First-principles data

Cs₃Bi [#225] was studied in r2SCAN+rVV10, where its volume equals 49 Å³/atom.
LaRh6GaGe3 [Amm2] was studied in r2SCAN meta-GGA, where its volume equals 16 Å³/atom.
CoNiGaGe [#4] was studied in r2SCAN meta-GGA, where its volume equals 12 Å³/atom.
Within r2SCAN meta-GGA, Pb₄ZnF₁₀ [#42] is found to have a volume of 16 Å³/atom.